First-principles data

| Compound | Space group | Case | Functional | Remark | Result |
|---|---|---|---|---|---|
| tetragonal CaCo<sub>4</sub>P<sub>2</sub> | P4<sub>2</sub>/mnm, No. 136 | neutral Vac<sub>Co</sub> center, 28-atom cell | hybrid DFT (HSE06) | - | spin polarisation near the Fermi level 32.83 %; largest spin moment on one atom 1.951 μB |
| cubic Co<sub>8</sub>LiSi<sub>4</sub>Ti<sub>3</sub> | Pm-3m, No. 221 | - | DFT (r2SCAN) | - | spin polarisation near the Fermi level 74.08 %; largest spin moment on one atom 0.802 μB |
| cubic F<sub>6</sub>TiY | Fm-3m, No. 225 | - | DFT (r2SCAN) | - | spin polarisation near the Fermi level 100 %; largest spin moment on one atom 0.780 μB |
| L12 MnPt3 | Pm-3m | Ti substituting for Mn, 1 in 8 | HSE12s | - | spin polarisation near the Fermi level 7.00 %; net spin moment of the cell 38.63 μB; largest spin moment on one atom 4.449 μB |
| monoclinic HfSe<sub>3</sub>TeTi | P2<sub>1</sub>/m, No. 11 | substitutional vanadium on the Ti site, 1 in 4 | r2SCAN+rVV10 | - | spin polarisation near the Fermi level 36.87 %; net spin moment of the cell 1.605 μB; largest spin moment on one atom 1.667 μB |
| monoclinic Co<sub>5</sub>Cr(010) | Cm, No. 8 | 7.4 Å film | DFT (PBEsol) | doubtful: the cells may be in different spin or electronic states, so their differences needn't come from the stated change | spin polarisation near the Fermi level -42.82 %; largest spin moment on one atom 2.781 μB |
| ScV2AlO6 | R3 | Ge substituting for Al, 1 in 4 | DFT (r2SCAN) | - | spin polarisation near the Fermi level 100 %; net spin moment of the cell 17 μB; largest spin moment on one atom 1.794 μB |
| Ce2YCd9 | Immm | - | DFT (PBEsol) | - | spin polarisation near the Fermi level 55.57 %; largest spin moment on one atom 0.707 μB; energy of mixing from CeCd3 and YCd3 in the Fm-3m structure 5.586 meV/atom |
| cubic CoCu<sub>3</sub>Mo<sub>4</sub>Nb<sub>4</sub>Ti<sub>4</sub> | P-43m, No. 215 | - | optB88-vdW | doubtful: the smearing may have much effect on the result | spin polarisation near the Fermi level -0.65 %; largest spin moment on one atom 0.485 μB |
| orthorhombic MnB<sub>4</sub> (manganese tetraboride) | Pnnm, No. 58 | (010) facet, 16.0 Å film | DFT (r2SCAN) | doubtful | spin polarisation near the Fermi level 3.30 % |
| rhombohedral Co<sub>2</sub>Ni<sub>3</sub>Pd<sub>2</sub>(11-20) | R3m, No. 160 | 5.1 Å film | DFT (r2SCAN) | - | spin polarisation near the Fermi level -55.13 %; largest spin moment on one atom 2.186 μB |
| WPt9Cu2 | P4/mmm | Co substituting for Cu, 1 in 8 | DFT (r2SCAN) | - | spin polarisation near the Fermi level -2.00 % |